Simulation summary

r2SCAN+rVV10 with HSE06 band edges run on PtSTe on PtTeS (remark: unreliable, as it has next to no gap) finished: electron barrier from the lower sheet into the upper = 0.961 eV
HSE06 with spin–orbit coupling run on GaSb/AlAs1−xSbx (x = 0.5) interface, strained to GaSb (001) finished: electron barrier from the first layer into the second = 0.116 eV, hole barrier from the first layer into the second = 0.614 eV, theoretical first layer's gap = 0.589 eV, theoretical second layer's gap = 1.32 eV
r2SCAN+rVV10 with HSE06 band edges run on Ta2Si(101)/CaO(100) contact (remark: this method failed a lab check: a barrier's change between two metals on one substrate) finished: electron barrier = 1.29 eV, hole barrier = 4.03 eV
r2SCAN+rVV10 with HSE06 band edges run on RbF(100) grown on Ca2SnO4(010) finished: valence offset (film less substrate) = -2.80 eV, conduction offset (film less substrate) = 0.463 eV